DFT results

HSE06 hybrid DFT gives Rb5AuO2Te [P4/mmm] an energy of formation of -1.03 eV per atom.
SevenNet-0 (machine-learned potential) gives TlGa₃Al₂Sb₆ [P3m1] an energy of formation of -0.10 eV per atom.
r2SCAN meta-GGA predicts that Zn₂ScGa₃O₈ [R-3m] has an energy of formation of -2.28 eV per atom.
BLYP predicts that Ir₂PtZn₄ [Cmmm] (remark: doubtful: it includes the strain energy of another functional's geometry) has an energy of formation of -0.27 eV per atom.
DFT (PBEsol) predicts that CeCoIrGe₂ [I-4m2] has an energy of formation of -0.65 eV per atom.
vdW-DF2 predicts that Sn2Ge2STe2Se [Pm] has an energy of formation of -0.31 eV per atom.
r2SCAN+D3(BJ)-ATM gives CaAl₂Se₄ [I422] an energy of formation of -1.38 eV per atom.
PET-OMat-S (machine-learned potential) gives Na₂TlBiI₄Br₂ [P1] an energy of formation of -1.04 eV per atom.
optPBE-vdW gives WOF3 [Cmcm] an energy of formation of -2.60 eV per atom.
DFT (PBEsol) gives ordered Cs₀.₅Na₀.₅ZnP [P-3m1] an energy of formation of -0.41 eV per atom.
PET-OMat-S (machine-learned potential) gives KIn₃As₂Te₂ [P-4m2] an energy of formation of -0.42 eV per atom.
r2SCAN meta-GGA predicts that LaMnSi₃ [I4mm] has an energy of formation of -0.37 eV per atom.
optB86b-vdW predicts that ScPdCuSn [F-43m] has an energy of formation of -0.65 eV per atom.
rVV10 gives Hf₂PSe₂ [R-3m] an energy of formation of -1.24 eV per atom.
In the lab, SrCl2 (Fm-3m) shows a formation enthalpy of -828.9 kJ/mol, or -2.864 eV/atom (cubic, 298 K). PET-OMat-S (machine-learned potential) predicts that cubic SrCl₂ has an energy of formation of -2.68 eV per atom.
DFT (PBEsol) predicts that CaZn₃O₄ [R-3m] has an energy of formation of -1.75 eV per atom.